Calculated properties

PBE run on CaPbTi2O6 [P4mm, No. 99], at 7.5 GPa finished: calculated smallest direct gap = 2.682 eV
HSE06@PBE run on In8Se7S [P3m1] finished: calculated smallest direct gap = 0.910 eV